Sn2TiS5Se (Cm) | HLE16 (remark: doubtful) | hole conductivity effective mass (directional harmonic mean) 0.570 mₑ
CuMnF6 (R-3), on the lattice of MnAgF6 | LDA | net magnetization 0.37 μB/atom
Zn4LaCa (Imm2) | r2SCAN | cell volume per atom 21.6 Å³ per atom
ScYO3 (P6_3/mmc) | r2SCAN | lowest optical-branch frequency at the BZ center (negative for an imaginary mode) 91.80 cm^-1 | one-third of the trace of the high-frequency dielectric tensor 3.945 | n∞ (orientational average) 1.986 | linear birefringence (e-ray index minus o-ray index) 0.012
CoRhFeSi (F-43m), +1% uniaxial strain along [001] | r2SCAN | lowest optical-branch frequency at the BZ center (negative for an imaginary mode) 206.9 cm^-1
KTlSeS (Ima2) | HSE06 (remark: doubtful: it includes the strain energy of another functional's geometry) | formation energy referenced to the I4/mcm phases of KTlSe2 and KTlS2 5.205 meV atom⁻¹
Ga5P4Sb (I-4), on the lattice of In5P4Sb | LDA | calculated electronic band gap 0.00 eV
Cd3Hg3S2Se4 (P3m1) | MS-B86bl | cell volume per atom 28.6 Å³ per atom